First-principles data

Q: What does HISS give for O interstitial close to the Si(001)/HfSiO4 interface (7.8 Å into the Si from interface 2, the lower (001) face of Si against HfSiO4, bonded to 2 Si at charge 0) (remark: one site in one model; shallow levels aren't counted)?
A: The thermodynamically stable charge state across the entire band gap of Si is 0.00 e.